Computed values

Q: What does r²SCAN give for orthorhombic Mo₃TaS₈ (Pmm2) (-2.4% axial strain in the [001] direction)?
A: The mean density of states in a window of roughly ±0.4 eV centred on E_F is 0.216 states/eV per atom.

Task: estimate the r²SCAN result for tetragonal NbHfSr₂O₆ (P4/mmm).
Answer: mean atomic volume 14 Å³/atom